| compound | symmetry | system | expt. | functional | remark | result |
|---|---|---|---|---|---|---|
| AuCuSbBi | P3m1, No. 156 | - | - | WC | - | density of states within about 0.2 eV of the Fermi level 0.391 states/eV per atom |
| Ni₂SeTe | - | nanosheet | - | DFT-PBEsol | - | lattice constant a 3.741 Å; mean distance to the nearest neighbour 2.337 Å; height between the outermost atoms 3.428 Å |
| Heusler InMgNi₂ | Fm3̄m, No. 225 | - | - | DFT-PBEsol | - | formation energy -0.20 eV per atom |
| Ni₇Pd | C2/m, No. 12 | - | - | PET-OMat-S (machine-learned potential) | - | bulk modulus 199 GPa |
| HfTiN2 | P4/mmm | -1.5% biaxial strain in the (001) plane | - | PET-OMat-S (machine-learned potential) | without LO-TO splitting | highest zone-center phonon frequency 572 cm⁻¹ |
| SnSi₃C₄ | P3m1, No. 156 | - | - | MACE-MPA-0 (machine-learned potential) | - | formation energy 0.08 eV per atom |
| In₂PSb | P4̄m2, No. 115 | - | - | DFT-PBEsol | - | formation energy -0.09 eV per atom |
| Ge2COS | Cc | +1.5% biaxial strain in the (001) plane | - | MACE-MPA-0 (machine-learned potential) | - | volume 18.2 Å³ per atom |
| zinc-blende ZnS | - | - | band gap = 3.7 eV (zincblende, 300 K) | DFT (LDA) | - | calculated band gap 2.06 eV |
| MoWS₂Se₂ | Pm, No. 6 | - | - | PBE+D3(BJ) | doubtful | mean electron effective mass 0.53 electron masses |
| InSc₄N₅ | Immm, No. 71 | -0.75% biaxial strain in the (100) plane | - | DFT-PBEsol | doubtful: the differences between the cells may be largely numerical noise or rounding | mean electron effective mass 0.29 electron masses |
| SrMg2F6 | P-3m1 | - | - | DFT-PBEsol | - | volume 12.0 Å³ per atom |
| Ga₃P₂As | I4̄m2, No. 119 | - | - | DFT-PBEsol | - | shear modulus (Hill average) 49.63 GPa; Young's modulus (Hill average) 123.3 GPa; elastic constant C11 155.3 GPa; elastic constant C12 27.71 GPa; elastic constant C13 56.49 GPa |
| InScYN₃ | P3̄m1, No. 164 | P-3m1 order with 33% unlike pairs | - | PET-OMat-S (machine-learned potential) | - | bulk modulus 163 GPa |
| Pb₃C₂Ge | P2₁, No. 4 | - | - | PET-MAD-S 1.6 (machine-learned potential) | - | lowest optical phonon at the zone centre (negative if imaginary) 37.12 cm⁻¹ |
| PbSc₂S₄ | Pnma, No. 62 | +2% uniaxial strain along [001] | - | MACE-MPA-0 (machine-learned potential) | - | energy relative to the unstrained cell 1.644 meV/atom; uniaxial stress, positive in tension 1.047 GPa |